First-principles data

r²SCAN run on Ca3Ni2O6 in R-3c finished: net magnetic moment μ = 0.18 μB per atom